First-principles data

| compound | space group | case | method | remark | highest zone-center phonon frequency [cm-1] |
|---|---|---|---|---|---|
| Ge5Si2C | Cmm2 | pressure: 16 GPa | r2SCAN meta-GGA | without LO-TO splitting | 704 |
| In3Al3NP5 | P3m1 | pressure: 3 GPa | PET-OMat-S (machine-learned potential) | without LO-TO splitting | 515 |
| Rh2In3 | P-3m1 | under uniaxial strain of -2.4% in the [0001] direction | HSE06 hybrid DFT | without LO-TO splitting | 218 |
| CdSn3O4 | Amm2 | (001)-plane biaxial strain: +2% | HSE06+D3(BJ) | without LO-TO splitting | 511 |
| MgCd7SSe7 | P3m1 | (0001)-plane biaxial strain: -0.5% | r2SCAN meta-GGA | without LO-TO splitting | 307 |
| CdHgZn2S4 | Cm | pressure: 2 GPa | DFT (PBEsol) | without LO-TO splitting | 330 |
| Rb2Au6Se3S | Cm | - | PET-MAD-S 1.6 (machine-learned potential) | without LO-TO splitting | 327 |
| VIr2Rh | P4/mmm | - | optB88-vdW | without LO-TO splitting | 216 |
| CdPbGeO4 | Pmc21 | - | r2SCAN meta-GGA | without LO-TO splitting | 541 |
| Ta5Al | Cmmm | - | r2SCAN meta-GGA | without LO-TO splitting | 302 |
| ZnIn3BiTe4 | P1 | - | PET-OMat-S+D3(BJ) (machine-learned potential) | without LO-TO splitting | 186 |
| Ga5Sb3N6As2 | P3m1 | - | r2SCAN meta-GGA | doubtful: this method may have relaxed the cell to another structure than the given one; without LO-TO splitting | 681 |